We ran HSE06 on C18H15N5O [P-1] and found that its calculated band gap is 3.4 eV. We ran r2SCAN+U on monoclinic K$_2$CrSnF$_6$ [C2/m, #12] and found that its calculated band gap is 2.0 eV. We ran HSE06 on tetragonal Cs$_4$IO$_5$ [I4, #79] and found that its calculated band gap is 1.6 eV. We ran HSE06 on MgZnMnO4 [Imma] and found that its calculated band gap is 3.0 eV.